Computed values

Formula  Space group  System  Functional  Result
monoclinic ruthenium(VIII) oxide  C2/c  -1.6% uniaxial strain along [001]  rev-vdW-DF2  strain energy per atom 0.444 meV/atom; σ$_{uniaxial}$ (tensile > 0) -0.347 GPa
cubic perovskite SrNbO3  Pm-3m  +0.5% biaxial strain in the (001) plane  LDA+SOC  D(E) averaged from about 0.2 eV below to about 0.2 eV above E$_{F}$ 0.250 states/eV per atom
ilmenite-type manganese metagermanate  R$\bar{3}$  -  mBJ  net magnetic moment μ 0.0 Bohr magnetons per atom
trigonal ScGe$_{2}$SbSe$_{5}$  P3m1  -  HSE06  computed E$_{gap}$ 1.0 eV
bixbyite In2O3  Ia-3  -1% biaxial strain in the (001) plane  PET-OMAD-S (machine-learned potential)  strain energy per atom 1.863 meV/atom; average in-plane stress (tensile positive) -2.352 GPa
InGaAsBi  Pmm2  on the lattice of InGaAsSb  PBE  bulk elastic modulus 52 GPa
A15 Ta3Au  Pm-3n  -1.5% biaxial strain in the (110) plane  EAM (force field)  strain energy per atom 5.617 meV/atom; average in-plane stress (tensile positive) -3.176 GPa
Cr3CN2  Immm  -  PET-OMat-S (machine-learned potential)  ΔH$_{f}$ -0.2 eV/atom